Simulation summary

compound  functional  remark  atomic exchange rate per path, adatom with surface atom, at 25 °C [s⁻¹]  atomic exchange rate per path, adatom with surface atom, at 100 °C [s⁻¹]  atomic exchange rate per path, adatom with surface atom, at 250 °C [s⁻¹]  atomic exchange rate per path, adatom with surface atom, at 400 °C [s⁻¹]
lone Ni adatom on 1.5% biaxially compressed Cu(100)  transition-state theory on RPBE with r2SCAN+rVV10's prefactor  not checked against measurements; the prefactor is assumed, and may be tenfold off  0.037  24  39000  2.3e+06
a single Co adatom on Al(111) with Ru in a quarter of its top layer  transition-state theory on PBEsol  not checked against measurements; a lower site may have been missed; the adatom is metastable, as it's lower once it enters or rearranges the surface; functionals disagree on its spin; the added element's arrangement is assumed; the prefactor is assumed, and may be tenfold off  4e+08  3.5e+09  4.4e+10  2e+11
a single Ta adatom on Ir(100)  transition-state theory on r2SCAN+rVV10  this method missed its lab check on barriers; the prefactor is assumed, and may be tenfold off  4e-10  9.5e-06  0.90  520
Ni monomer on Mo(100)  transition-state theory on PBEsol  the same calculation in r2SCAN+rVV10 missed its lab check on barriers; probably depends on the cell's size; the prefactor is assumed, and may be tenfold off  2.4e-06  0.011  160  32000